Simulation summary

r2SCAN+rVV10 run on α-cristobalite SiO2(101) with 4.9 NH2 per nm², etch step (*O)Si(OH)3 + H2O(g) → *OH + Si(OH)4(g) (H2O breaking the last Si-O back bond; once the site has reacted with 2 H2O), 1.63 nm² cell (remark: the surface is metastable, as it has a lower form) finished: E_HOMO − E_vac of the slab before reaction = -6.04 eV, slab LUMO energy vs. vacuum before the reaction step = -0.64 eV, μ_⊥(TS) − μ_⊥(initial surface) per cell, positive toward the vacuum = -0.41 e Å
r2SCAN+rVV10 run on single V atom adsorbed on Cu(110) (remark: the adatom is metastable, as it's lower once it enters or rearranges the surface) finished: energy change on exchange with a surface atom = -0.219 eV
r2SCAN run on amorphous In-Ga oxide (In:Ga = 1:2), O atom (neighbours Ga at 1.85 Å (which has 4 O), Ga at 1.90 Å (5 O), In at 2.11 Å (5 O); 2.6 Å from the defect) at an O vacancy (charge +2; the missing O was bonded to 3 Ga; nearest metals Ga at 1.8 Å, Ga at 2.1 Å, Ga at 2.8 Å, In at 3.1 Å and Ga at 3.5 Å) (remark: not checked against measurements; a learned potential made the glass; without the cell's charged background, about 0.2 eV higher per unit of positive charge; with the core hole its sign may differ) finished: initial-state O 1s binding energy relative to the average for oxygen in the defect-free film = 0.33 eV, initial-state O 1s core-level binding energy shift relative to the same atom in the defect-free structure = 0.54 eV
PBEsol at r2SCAN's lattice run on bixbyite In₂O₃, complex formed by interstitial O and In-site Ti, charge -1, C1 symmetry, local vibrational mode: the 3rd highest of 4 (remark: its lab check passed, but had no case like this) finished: harmonic vibrational wavenumber = 662 cm^-1
r2SCAN run on baddeleyite (O₂Zr), complex formed by Zr-site Mg and O-site C, charge 0, at a 3-fold site of O, C1 symmetry, local vibrational mode: the only one, mainly a stretch of O-C (remark: its lab check passed, but had no case like this) finished: harmonic isotopic shift Δν relative to ¹²C on ¹³C labeling of the defect's C atom = -28.9 cm^-1, harmonic wavenumber shift Δν for ¹⁸O-for-¹⁶O substitution at one oxygen atom 1.32 Å from the defect's carbon = -27.2 cm^-1
rev-vdW-DF2 run on the reaction SiI2N(C(CH3)(NCH(CH3)2))(CH(CH3)2)* → SiIN(C(CH3)(NCH(CH3)2))(CH(CH3)2)* + I* on Ni/Si-terminated NiSi(010) (axes b < a < c) (remark: not checked against measurements) finished: reaction energy with each species adsorbed separately = -0.74 eV
r2SCAN run on iodine-doped cubic ZnS (space group F-43m), 1.56% S-site substitution, 4.0×10²⁰ cm⁻³, ordered neutral dopants, r2SCAN lattice parameters of the pristine host, site symmetry -43m (remark: not checked against measurements) finished: avg. NN bond length at the I atom = 2.725 angstrom, I displacement from the substitutional site = 0.00 angstrom, average first-shell distance around the replaced atom in the undoped lattice = 2.334 angstrom
DD-r2SCAN run on monoclinic HfO₂ [P2₁/c, No. 14], complex formed by Hf-site W and Hf-site Si, overall spin moment 0 μB when the defect charge is +2, 1 μB when it is +1 (remark: from an extrapolated curve; such barriers missed their lab check, and real ones can be far lower) finished: classical electron capture barrier at charge +2 from the configuration coordinate diagram = 1.21 eV